Computed values

D019 MoCo3, uniaxial [1-100] strain of -3% by DFT-LDA → calculated band gap 0.00 eV
Mn2AlGa (P4/mmm) by HISS (remark: doubtful) → polycrystalline shear modulus in the Voigt-Reuss-Hill approximation 42.59 GPa, modulus of elasticity (Hill average) 106.9 GPa, stiffness matrix element C11 141.1 GPa, stiffness matrix element C12 44.36 GPa, stiffness matrix element C13 39.21 GPa, stiffness matrix element C33 127.4 GPa
Ge7C (Pmm2, No. 25), (010) plane strained biaxially by +3% by r2SCAN meta-GGA → mean atomic volume 20.7 Å³/atom
RhCo2Ir2Al5 (P4/mmm) by LAK → N(E) within ~0.2 eV of EF 0.184 states/eV per atom, near-EF spin polarization 30.01 %, maximum local spin moment 0.751 μ_B
ScPtCuSn (F-43m, No. 216) by DFT (PBEsol) → mean atomic volume 16.7 Å³/atom
CdHg2S2Se (R3m), -2.25% biaxial strain in the (0001) plane by HSE06 hybrid DFT → calculated direct gap Eg,dir 0.628 eV, energy difference ΔE with respect to the unstrained lattice 8.373 meV/atom, mean in-plane normal stress in the tension-positive convention -2.223 GPa
BaPrAlO4 (I4mm, No. 107) by r2SCAN meta-GGA (remark: doubtful: the cell isn't fully relaxed) → calculated band gap 0.47 eV
ScGeTaO6 (P42nm) by DFT-LDA (remark: doubtful: it includes the strain energy of another functional's geometry) → heat of formation -3.00 eV per atom
Ag2CrSe2F (Pmmn), spins ferromagnetic by r2SCAN meta-GGA → unit-cell parameter a 3.691 Å, b-axis lattice constant 4.970 Å, unit-cell edge length c 12.00 Å, D_calc 6.709 g/cm^3, ⟨dNN⟩ 2.500 Å
β-Al2TiO5 (Cmcm) by r2SCAN meta-GGA → hole effective mass (harmonic mean over directions) 1.053 m_0
LiRuNiGa (F-43m, No. 216) by r2SCAN meta-GGA → mean atomic volume 12.1 Å³/atom
Nb2MoTe6 (C2/m, No. 12), (100) plane strained biaxially by +0.5% by r²SCAN+D3(BJ) → d_max from Nb to its first coordination shell 3.237 Å, lattice strain perpendicular to the (100) planes -0.353 %